Simulation summary

Rb2Mn3Se4 in Ibam, neutral Mn interstitial, 36-atom cell; DFT-PBEsol (remark: not the ground state); calculated HOMO-LUMO energy gap ΔEHL 0.015 eV
hexagonal WO3 in P6/mmm, No. 191, Ag(W), 1 in 6; DFT-HSE06 (remark: doubtful: a hybrid seldom loses a moment, so this one has probably kept a false state from its start); calculated HOMO-LUMO energy gap ΔEHL 0.000 eV; total spin magnetic moment of the cell 0.000 μ_B; maximum site-projected spin moment 0.167 μ_B